Compound & Symmetry & Case & Method & Result \\
\hline
RbNa$_{2}$H$_{3}$ & Immm, no. 71 & - & r²SCAN & highest zone-center phonon frequency of the computed cell 926.8 cm⁻¹ \\
Sb3AsO2S4 & Cm & - & rVV10 & highest zone-center phonon frequency of the computed cell 627.0 cm⁻¹ \\
PdPt$_{3}$Al$_{8}$ & Pm$\bar{3}$m, no. 221 & - & r²SCAN & highest zone-center phonon frequency of the computed cell 323.2 cm⁻¹; formation energy referenced to the Fm$\bar{3}$m phases of PdAl$_{2}$ and PtAl$_{2}$ 1.351 meV per atom \\
Li2CdSiS2Te2 & Fmm2 & - & r²SCAN & highest zone-center phonon frequency of the computed cell 468.0 cm⁻¹ \\
Al$_{2}$SnI$_{6}$ & R3, no. 146 & - & SevenNet-0+D3(BJ) (machine-learned potential) & highest zone-center phonon frequency of the computed cell 421.7 cm⁻¹ \\
Ag2 Be1 Se3 Sn1 Te1 & P1 & - & GGA-PBEsol & highest zone-center phonon frequency of the computed cell 468.4 cm⁻¹; formation energy referenced to the I$\bar{4}$ phases of BeAg$_{2}$SnSe$_{4}$ and BeAg$_{2}$SnTe$_{4}$ 7.155 meV per atom; directionally averaged hole effective mass (harmonic mean) 0.123 m_0 \\
wurtzite InAs & P6$_{3}$mc, no. 186 & - & BEEF-vdW & highest zone-center phonon frequency of the computed cell 205.0 cm⁻¹ \\
SnHfO$_{3}$ & R3c, no. 161 & on the lattice of ZnHfO3 & r²SCAN & highest zone-center phonon frequency of the computed cell 994.5 cm⁻¹ \\
CsAuO2 & Cmcm & - & GGA-PBEsol & highest zone-center phonon frequency of the computed cell 595.8 cm⁻¹ \\
Ba3CaBe2N4 & Amm2 & - & HSE & highest zone-center phonon frequency of the computed cell 1244 cm⁻¹ \\
AgAuInBS$_{4}$ & I$\bar{4}$, no. 82 & - & PET-MAD-S 1.6 (machine-learned potential) & highest zone-center phonon frequency of the computed cell 589.2 cm⁻¹ \\
LaYO$_{3}$ & P3m1, no. 156 & 1 + 1 superlattice & GGA-PBEsol & highest zone-center phonon frequency of the computed cell 491.1 cm⁻¹ \\